crystal	symmetry	case	method	average DOS within approximately ±0.2 eV of the Fermi level [states/eV per atom]
Ni3Sn2Sb2	C2/m	-	PBEsol	0.423
tetragonal V2CB (110)	P4/mmm, tetragonal	8.4 Å thick film	PBE	0.435
tetragonal SrSnP (100)	P4/nmm, tetragonal	6.5 Å thick film	PBEsol	0.252
niobium(III) nitride (NbN)	-	(10-10) surface slab, approximately 8 Å thick	LDA	0.482